DFT results

| Compound | Case | Theory | Remark | Log10 of the zero-point-corrected forward rate per second (at 125 °C) | Log10 of the zero-point-corrected forward rate per second (at 400 °C) | Log10 of the zero-point-corrected reverse rate per second (at 125 °C) | Log10 of the zero-point-corrected reverse rate per second (at 400 °C) |
|---|---|---|---|---|---|---|---|
| In dangling bond (back-bonded to two As and one O) near the Al₂O₃/In-terminated InAs(001) interface | 0.7 Å into the InAs from interface 2, the lower cation-terminated (001) face of InAs against Al2O3, total charge 0, reaction: In• + NH3 → In-NH2 + H | HSE06 + transition-state theory with a kT/h prefactor | one path at one site in one model; the released atom ends up bonded, not free; more than one step, with one saddle converged; a carrier stays in the bands, so the reacting atoms have another charge; not checked against measurements | -13.5 | -2.5 | 0.4 | 5.7 |